Simulation summary

| crystal | case | functional | remark | oxygen-17 quadrupolar coupling C_Q [MHz] |
|---|---|---|---|---|
| low-density a-InGaZnO4 (ρ = 5.53 g/cm³) | O atom (bonded to 2 In and 2 Zn at 1.91 to 2.29 Å), quenched, defect-free, sample ID 1 | r2SCAN with semicore states | such values missed their lab check; a learned potential made the glass | -1.96 |